Computed values

Within r2SCAN molecular dynamics, a lattice W atom given an initial recoil energy in WSe2 (tungsten diselenide) (2H polytype, 6-fold Se-coordinated, 150-atom supercell at 0 K, r2SCAN+rVV10 lattice constants, recoil along [0.69 0.31 -1 -0.51], 31° from the nearest bond direction, impact parameter 1.3 Å to the Se atom 2.2 Å ahead) (remark: not checked against measurements; from the kinematics of one head-on collision with a free atom) is found to have a minimum xenon ion kinetic energy to reach the recoil threshold for any stable defect of 26.7 eV and a threshold electron energy for any lasting knock-on damage of 1070 keV.

Within PBEsol on HSE06 geometries, an yttrium–zinc defect pair (Y_Al–Zn_Al) in wurtzite aluminum nitride (charge 0, spin 1/2, about Cs symmetry, nucleus: Al with 4 N at 1.85 to 1.91 Å, 3.38 Å from the atom with the most spin, mean of 2 alike) (remark: the sign means little, as η is near 1) is found to have a ²⁷Al quadrupolar coupling constant of 3.07 MHz.

the aqueous oxidation of the Si-Si bond of Si(OH)-Si at a corner of a ten-atom cage cut from silicon and capped with H, as on a (111) face (a cluster model of silicon) by H2O2 with F⁻ (multi-step oxidation pathway, 3 extra explicit waters, 1 mol L⁻¹ pre-associated etchant) was studied in PBE0-D3(BJ)/SMD//B3LYP-D4 (remark: this method missed its lab check; in ωB97M-V/SMD it lies below a neighboring minimum, so is no barrier from that side), where its Gibbs free energy difference ΔG at 25 °C of transition state 1 (Si-O formation accompanied by H transfer) with respect to the sum of the isolated reactants equals 60.1 kJ/mol.

Within r2SCAN+rVV10, the etch step NF3(g) → F (on 1 Ga) + NF2 (on 1 Sb) (NF3 breaking its N-F bond) on clean GaSb(110) surface (cell area 1.58 nm²) is found to have a transition-state shift in the cell's outward dipole moment, referenced to the surface before the step of 0.09 e Å and an outward supercell dipole with surface-bound products minus that of the starting surface of -0.36 e Å.

Within r2SCAN+rVV10//rev-vdW-DF2, the reaction NiCl2(g) + SiH(CH3)3(g) → Ni(s) + SiCl(CH3)3(g) + HCl(g) (remark: this method missed its lab check, putting depositions too far uphill) is found to have an electronic energy change of the reaction, ΔE of -2.15 eV, a reaction free energy ΔG(T = 200 °C, pi = 1 bar for each gas) of -1.94 eV, a reaction free energy ΔG(T = 300 °C, pi = 1 bar for each gas) of -1.90 eV and a reaction free energy ΔG(T = 400 °C, pi = 1 bar for each gas) of -1.86 eV.

the elementary step HCOOH* → HCOO* + H* on F-covered Rh(111) with 9.9 preadsorbed F atoms per nm² (supercell area of 1.01 nm²) was studied in optB88-vdW//rev-vdW-DF2 (remark: the same calculation in rev-vdW-DF2 missed its lab check on clean surfaces' barriers; the barrier may be too high, as the path starts above the reactants' lowest state), where its activation energy (Ea) relative to the adsorbed reactant state equals 1.59 eV and its reverse activation energy relative to the separately adsorbed products equals 1.05 eV.

acid hydrolysis of the Si–O bond in SiF3-OTi(OH)3 (titanium silicate cluster model) with H3O⁺ in aqueous solution (3 additional explicit water molecules, 1 M etchant, associative mechanism) was studied in r2SCAN-D4/SMD//B3LYP-D4 (remark: this method missed its lab check; the metal has fewer neighbors than in many solids, so may react far more easily than its film; the metal may hold too few waters; forms with a further bridge, which can be much lower, were left out), where its ΔG‡ at 25 °C (maximum rise in G from the reactants or any prior minimum) equals 41.0 kJ/mol and its decadic logarithm of the Eyring–Polanyi rate per bond in s⁻¹ at 25 °C with etchant at 1 mol dm⁻³ equals 5.6.

P on Al's site in GaAlSb2 in P-4m2 (an ordered alloy) was studied in DD-RSH-CAM, where its most positive thermodynamically stable charge state equals 2 e and its lowest stable charge state equals 0.00 e.